Calculated properties

r²SCAN on HSE06 geometries gives La on Hf's site next to Ta on Hf's site in HfZrO4 (Pc) (polar orthorhombic phase, Hf and Zr in alternate (001) planes, charge -1, spin 1/2, about C1 symmetry, nucleus: Zr with 7 O at 2.04 to 2.26 Å, 3.45 Å from the atom with the most spin) (remark: not checked against measurements; the sign means little, as η is near 1) a quadrupole coupling eQVzz/h of ⁹¹Zr of 18.9 MHz.
DD-PBE0 on HSE06 geometries gives the complex formed by an O interstitial and a Ti atom occupying a Zr lattice site in monoclinic ZrO2 (charge -1, spin 1/2, about C1 symmetry, nucleus: Zr with 7 O at 2.06 to 2.28 Å, 3.2 Å from the atom with the most spin) (remark: this charge is never the stable one; the sign means little, as η is near 1) a quadrupole coupling eQVzz/h of ⁹¹Zr of -19.9 MHz.